With LDA on r2SCAN+rVV10 geometries, we obtain for a free-standing ZrO2 slab (parent phase: monoclinic P21/c, orientation: (-111), cation layers: 6) (Al-doped at the slab center, 2 Al on Zr sites and 1 oxygen vacancy per 44 Å², unpassivated) (remark: not checked against measurements; the doped film is only metastable) a solution energy (taking up corundum and giving off monoclinic ZrO2) of 1.585 eV per Al and a magnitude of the change on doping in the vacuum-level step of 0.05 eV.
Calculations on a freestanding (101)-oriented tetragonal HfO2 (P42/nmc) thin film with a thickness of 6 cation layers (indexed on a 3.6 × 3.6 × 5.2 Å cell, 1×2 cell, bare, doped with 2 Al for Hf and 1 O vacancy per 89 Å² cell, dopants in the outermost cation layer) with PBEsol on r2SCAN+rVV10 geometries (remark: not checked against measurements) yield a solution energy (taking up corundum and giving off monoclinic HfO2) of 0.356 eV per Al and a change on doping in the vacuum-level step (face near the dopants minus far face) of -0.12 eV.